* monoclinic K₃Pm₂DyS₆ in #12: hybrid DFT (HSE06) (remark: 4f levels left out) calculated band gap 3.2 eV
* hexagonal Mg₁₄CuAl in #187: DFT (r2SCAN) nearest neighbours (Mg–Cu) 3.01 Å, nearest neighbours (Mg–Mg) 3.03 Å, nearest neighbours (Mg–Al) 3.10 Å